Simulation summary

With r²SCAN, we obtain for tetragonal MoO₄Sr (I4₁/amd, no. 141) an E_form of -2.77 eV/atom. When MoO4Sr (I41/a) is measured, the formation enthalpy is -370 kcal/mol, or -2.67 eV/atom (298 K).
Calculations on a (100)-oriented surface of orthorhombic GeKNO (Pca2₁, no. 29) (film thickness 5.7 Å) with HISS+SOC yield an E_vac − E_VBM of 5.34 eV.
Calculations on the (100) surface of In3BiSe (P21/m) (6.5 Å film) with PBEsol+D3(BJ) yield a work function of 4.10 eV.
With rVV10, we obtain for a neutral Te vacancy (site 2 of 2) in Te3Se4 (C2/m) (35-atom cell, Te-rich) an E_f of -0.10 eV.
With r²SCAN, we obtain for a neutral interstitial B atom in tetragonal Ag₅Al₃ (P-4m2, no. 115) (32-atom supercell) a maximum atomic displacement in the host lattice of 0.199 Å.
With HSE06, we obtain for a neutral Rh vacancy in Ti2Ir3Rh3 (P-6m2) (24-atom cell) a mean density of states in a window of roughly ±0.4 eV centred on E_F of 0.554 states/eV per atom.
With r²SCAN+SOC, we obtain for As-site Sb in monoclinic AsPd₂Te (P2₁/c, no. 14) (1 of 8 replaced) (remark: doubtful: it includes the strain energy of another functional's geometry) a substitution energy of -0.15 eV.
With HSE06, we obtain for a neutral Al-on-P antisite (site 1 of 3) in Ga6Al2P3As5 (Pm) (32-atom cell) a calculated widest band gap in the vicinity of the Fermi level of 0.788 eV and a calculated gap between the highest occupied and lowest unoccupied levels of 0.000 eV.